{"compound": "Sc2(SeO3)3", "space_group": "P63/m", "method": "r2SCAN", "ΔEf [eV/atom]": -1.9, "experimental value": "Sc2(SeO3)3 (amorphous): formation enthalpy = -660.91 kcal/mol (298 K, solution calorimetry)"}